DFT results

Q: What does DFT (r2SCAN) give for one F atom captured by the Al monovacancy in hexagonal Ti2AlN [P63/mmc] (fluorine with 3 Ti in its first coordination shell) (remark: not checked against measurements)?
A: The ZPE-uncorrected E_bind(F_i–vacancy) with attraction taken as positive is 2.05 eV and the vacancy trapping energy of interstitial fluorine with zero-point correction (positive when trapping is favorable) is 2.03 eV.